V6GaNi (Pm-3), (1,1) superlattice by PBEsol+DMFT -> largest long-lived d-shell local moment in the paramagnetic state 0.398 μ_B, maximum instantaneous local moment of a d shell 1.923 μ_B, QP mass enhancement 1.431
LaYMnRh2 (Pmmm), (1,1) superlattice by PBEsol+DMFT -> largest long-lived d-shell local moment in the paramagnetic state 3.896 μ_B, maximum instantaneous local moment of a d shell 3.999 μ_B
Cr3Sn (P63/mmc) by PBEsol+DMFT -> largest long-lived d-shell local moment in the paramagnetic state 0.347 μ_B, maximum instantaneous local moment of a d shell 1.972 μ_B, QP mass enhancement 1.377
RuNiAu2 (P4mm) by PBEsol+DMFT -> largest long-lived d-shell local moment in the paramagnetic state 0.373 μ_B, maximum instantaneous local moment of a d shell 1.609 μ_B, QP mass enhancement 1.465
Ti2TaVN2 (P4mm) by PBEsol+DMFT -> largest long-lived d-shell local moment in the paramagnetic state 0.253 μ_B, maximum instantaneous local moment of a d shell 1.832 μ_B, QP mass enhancement 1.215
MnCrS4 (P-3m1), (2,2) superlattice by PBEsol+DMFT -> largest long-lived d-shell local moment in the paramagnetic state 1.321 μ_B, maximum instantaneous local moment of a d shell 2.251 μ_B, QP mass enhancement 2.904
HfVSe4 (P-3m1), (1,1) superlattice by PBEsol+DMFT -> largest long-lived d-shell local moment in the paramagnetic state 0.983 μ_B, maximum instantaneous local moment of a d shell 2.008 μ_B, QP mass enhancement 1.889
AlB2-type NbB2 (P6/mmm) by PBEsol+DMFT -> largest long-lived d-shell local moment in the paramagnetic state 0.100 μ_B, maximum instantaneous local moment of a d shell 1.676 μ_B, QP mass enhancement 1.062